Computed values

Within vdW-DF2, Hf2TiRu6Fe3C3 [C2/m] (remark: doubtful: it includes the strain energy of another functional's geometry) is found to have a HfRu₂FeC–TiRu₂FeC mixing energy (P4/mmm endmembers as reference) of 2.942 meV atom⁻¹.